Simulation summary

According to r²SCAN+rVV10 with HSE06 band edges, Fd-3m Bi2Ir2O7(111) on R-3m Bi2GeTe4(0001) (remark: this method failed a lab check: a barrier's change between two metals on one substrate) has a barrier height Φ_Bp of 0.959 eV.
At the r²SCAN with HSE06 band edges level, a Sb3Ru gate on amorphous HfO2 (remark: a learned potential made the glass; doubtful) shows a barrier height Φ_Bp of 3.03 eV.
According to r²SCAN with hybrid band edges, amorphous GaTaO4/GaN (remark: a learned potential made the glass) has a hole tunneling barrier of 1.23 eV.
According to r²SCAN with HSE06 band edges, a Pt3Sr gate on amorphous SiO2 (remark: a learned potential made the glass; doubtful) has a barrier height Φ_Bp of 5.88 eV.